Simulation summary

crystal  space group  system  functional  remark  substitution energy [eV]
CdMgRb2F6  Fm-3m  zinc-for-cadmium substitution (ZnCd), 1-in-4 replacement  r²SCAN+D4  -  -0.28
Ga2InAsSb2  P3m1  germanium-for-gallium substitution (GeGa) (site 2 of 4), 1-in-12 replacement  PET-OMAD-S (machine-learned potential)  -  0.65
Pd6TaMg  P4/mmm  manganese-for-magnesium substitution (MnMg), 1-in-4 replacement  MACE-MPA-0 (machine-learned potential)  -  0.95
Ga2AsSb  P3m1  aluminum-for-gallium substitution (AlGa) (next to 4 Sb), 1-in-16 replacement  r2SCAN  -  -0.01
Cu2C3S3  P-1  Cd substituting for Cu (site 3 of 3), 1 in 8  PBEsol  -  -0.22
Bi2CoHf4  C2/c  ruthenium-for-cobalt substitution (RuCo), 1-in-4 replacement  r²SCAN+rVV10  doubtful: it includes the strain energy of another functional's geometry  -0.48
Al6In2As3Sb5  R3m  germanium-for-antimony substitution (GeSb) (site 5 of 5), 1-in-15 replacement  PET-MAD-S 1.6 (machine-learned potential)  -  0.91
Al3Ni2Pt  P4/mmm  gallium-for-aluminum substitution (GaAl) (14-fold site), 1-in-12 replacement  PET-MAD-S 1.6 (machine-learned potential)  -  0.60